HSE06 gives BaSrZn4AlSn3 in No. 24 a volume per atom of 24 Å³ per atom.
r2SCAN predicts that AgInSeSO8 in Cm has a volume per atom of 14 Å³ per atom.
r2SCAN gives neutral interstitial N (N_i) in Ti5Si3O in No. 193 (pure-element reservoirs, 36-atom supercell) a formation energy of -0.1 eV.
HSE06 predicts that Ag substituting for Au (AgAu) in K3NaAu2Bi2 in No. 6 (12.5% Ag-doped) has a lattice parameter a of 6.404 Å, a b of 6.447 Å, a lattice parameter c of 6.832 Å, a mean dopant–neighbour distance over the 2 closest atoms of 2.788 Å and a ΔV/V (per-atom volumes) of 0.688 %.
HISS predicts that ZnN6 in C2 has a bulk elastic modulus of 16 GPa.
GW (G₀W₀@r2SCAN) predicts that NaPb2O6I in No. 14 has a calculated width of the largest electronic gap close to EF of 4.791 eV and a calculated E_gap (HOMO-LUMO) of 4.791 eV.
GFN1-xTB (tight binding) predicts that Ga13Si2Al5B5As25 in No. 1 (far configuration) (remark: doubtful: this method may have relaxed the cell to another structure than the given one) has a pair binding energy (negative = bound) of -0.220 eV.
HISS gives AgBiF5 in No. 15 a density of states within about 0.4 eV of the Fermi energy of 0.134 states/eV per atom.
r2SCAN predicts that Al8N4As3P in No. 8 has a density of states within about 0.4 eV of the Fermi energy of 0.040 states/eV per atom and a mixing enthalpy with respect to Pmn21 Al2NP and Pmn21 Al2NAs of 2.463 meV per atom.
PET-OMAD-S (machine-learned potential) predicts that Lu substituting for Sr (LuSr) in BaSr2S3 in No. 71 (on 1 of 10 sublattice sites) has a substitution energy E_sub of 1.0 eV.
r2SCAN gives a neutral Bi interstitial (Bi_i) in BaLaFeBiO6 in No. 8 (calculated in a cell of 30 atoms) a maximum host-atom displacement Δr_max of 1.142 Å.
r2SCAN+SOC gives CeRu2P2 in No. 139 a density of states within about 0.2 eV of the Fermi energy of 0.862 states/eV per atom.
PBEsol gives LaPtAuSi2 in P4/nmm a single-crystal elastic constant C33 of 223.8 GPa, a single-crystal elastic constant C44 of 78.32 GPa, a ν_VRH of 0.302, an aggregate compressional wave velocity VP of 4.664 km s⁻¹, a shear sound speed (polycrystalline) of 2.482 km s⁻¹ and a Debye temperature from elastic constants of 312.2 K.
PBEsol predicts that the (111) surface of Mg6Si2N in Fm-3m (4.9 Å film) has a surface energy γ of 0.8 J/m2.
HSE06 predicts that HfTiCu (110) in No. 107 (6.4 Å thin film) has a vacuum work function of 3.9 eV.
r2SCAN+D3(BJ) gives C substituting for Ge (CGe) in ordered Si0.5Ge0.25Sn0.25 in No. 40 (on 1 of 8 sublattice sites) a substitution energy E_sub of 2.0 eV.
HISS gives a (0001) slab of Rh2Pd3 (~11 Å slab cut parallel to {111} of the cubic parent structure, with Co occupying the outermost Rh sites) a calculated energy gap of 0.0 eV.
PBEsol predicts that Ta2Cr3Fe in No. 166 has a ΔEf of -0.1 eV per atom.
BEEF-vdW gives HfV2Mo3Si3 in No. 38 a volume per atom of 15 Å³ per atom.
PBEsol predicts that a neutral Ag interstitial (Ag_i) in AgCr4AlS8 in No. 216 (calculated in a cell of 28 atoms) (remark: not the ground state; doubtful: the moment doesn't fit the electron count, so bands are partly filled on this k-mesh) has a total magnetization of the cell of 23.89 μB and a maximum spin magnetic moment on a single atom of 2.754 μB.
LDA gives ordered CaMg1.5Zn0.5 in No. 194 (remark: doubtful: it includes the strain energy of another functional's geometry) a ΔEf of -0.2 eV per atom.
r2SCAN predicts that a neutral O vacancy defect (VO) (next to 1 Nb and 1 W) in NbWIrO9 in No. 143 (calculated in a cell of 36 atoms) has a density of states within about 0.4 eV of the Fermi energy of 0.340 states/eV per atom.
WC gives a neutral N vacancy defect (VN) (site 6 of 6) in Sc3In2AlN6 in No. 6 (pure-element reservoirs, 48-atom supercell) (remark: doubtful: it includes the strain energy of another functional's geometry) a formation energy of 2.0 eV.
HSEsol gives YZn2Ge2 in No. 63 a density of states within about 0.2 eV of the Fermi energy of 0.246 states/eV per atom.